{"formula": "MgCdSe2", "sg": "Pna21", "xc": "GLLB-SC", "computed band gap in GLLB-SC [eV]": 3.20}